{"formula": "anatase titanium dioxide", "case": "(001) biaxial strain, ε = -3%", "lab value": "unstrained TiO2 (anatase, I41/amd): band gap = 3.2 eV", "xc": "WC", "calculated Eg [eV]": 2.44}